r2SCAN predicts that BaCaSn2Sb4 (space group Cmme) has a magnetic moment of 0.00 μ_B/atom.

r2SCAN predicts that Ti5Co2CuC5 (space group #123) has an atomic volume of 10.6 A^3/atom.